First-principles data

PBEsol gives a (010) film of PtGe2 (about 12 Å thick, with Al for the outermost Ge) a D(E) averaged from about 0.2 eV below to about 0.2 eV above EF of 0.488 states/eV per atom.

PBE predicts that HfTaNb2N4 [P3m1] has a D(E) averaged from about 0.2 eV below to about 0.2 eV above EF of 0.198 states/eV per atom.

PBE gives L10 PdZn a D(E) averaged from about 0.2 eV below to about 0.2 eV above EF of 0.225 states/eV per atom and a Fermi-surface average of vF of 10.50 10⁵ m/s.

WC gives the (110) surface of orthorhombic PdSn4 [Ccce, No. 68] (thickness t = 11.2 Å) a D(E) averaged from about 0.2 eV below to about 0.2 eV above EF of 0.395 states/eV per atom.